DFT results

When 1-hexyne adsorbed on amorphous SiO2 with 4.1 OH per nm² (1.45 nm² cell) is calculated with HSE06-D3(BJ)//r²SCAN+rVV10 (remark: not checked against measurements; one patch of a glass that a learned potential made; the slab has a lower form), the molecular adsorption energy (negative if bound) is -1.02 eV.
When bis(ethylcyclopentadienyl)ruthenium adsorbed on a full inhibitor layer of butanethiol (bound by BuSH → C4H9* + S* + ½ H2; 2.7 per nm²), less one molecule per cell, on clean tungsten (110) surface (slab cell with a surface area of 1.48 nm²) is calculated with optB88-vdW//r²SCAN+rVV10 (remark: not checked against measurements), the molecular adsorption energy (negative if bound) is -1.63 eV.
When tricarbonyl(trimethylenemethane)ruthenium adsorbed on a full inhibitor layer of trichloro(propyl)silane (bound by Si(nPr)Cl3 → SiC3H7Cl* + 2 Cl*; 1.3 per nm²) on clean ruthenium (0001) surface (slab cell with a surface area of 1.57 nm²) is calculated with r²SCAN+rVV10 (remark: not checked against measurements; the inhibitors move aside, over an unknown barrier), the molecular adsorption energy (negative if bound) is -1.41 eV.
We ran r²SCAN+rVV10 on tetrakis(dimethylamido)hafnium adsorbed on a full inhibitor layer of methanesulfonic acid (bound by MeSO3H + OH* → CH3SO3* + H2O; 4.2 per nm²), less one molecule per cell, on amorphous HfO2 with 6.7 OH per nm² (1.19 nm² cell) (remark: not checked against measurements; one patch of a glass that a learned potential made; the reference layer relaxed to a lower form) and found that its molecular adsorption energy (negative if bound) is -0.90 eV.
When tricarbonyl(trimethylenemethane)ruthenium adsorbed on a full inhibitor layer of N,N-dimethylaniline (bound by PhNMe2 → C8H10N* + ½ H2; 2.2 per nm²) on TiN(100) (clean surface) (slab cell with a surface area of 1.78 nm²) is calculated with rev-vdW-DF2//r²SCAN+rVV10 (remark: not checked against measurements; its electronic state is in doubt), the molecular adsorption energy (negative if bound) is -0.49 eV.
When HfI4 adsorbed on a full inhibitor layer of butanethiol (bound by BuSH → C4H9S* + ½ H2; 6.1 per nm²) on clean copper (111) surface (slab cell with a surface area of 1.48 nm²) is calculated with optB88-vdW//r²SCAN+rVV10 (remark: not checked against measurements), the molecular adsorption energy (negative if bound) is -0.58 eV.
When MoO2Cl2 adsorbed on a full inhibitor layer of (dimethylamino)trimethylsilane (bound by SiMe3(NMe2) → SiC4H12N* + CH3*; 0.9 per nm²) on bare a-Al2O3 (slab cell with a surface area of 1.11 nm²) is calculated with r²SCAN+rVV10 (remark: not checked against measurements; includes a rearrangement of the surface; one patch of a glass that a learned potential made), the molecular adsorption energy (negative if bound) is -1.77 eV.
When TaCl5 adsorbed on a full inhibitor layer of (dimethylamino)trimethylsilane (bound by SiMe3(NMe2) → SiC5H14N* + ½ H2; 2.0 per nm²) on clean molybdenum (110) surface (slab cell with a surface area of 1.54 nm²) is calculated with rev-vdW-DF2//r²SCAN+rVV10 (remark: not checked against measurements), the molecular adsorption energy (negative if bound) is -0.80 eV.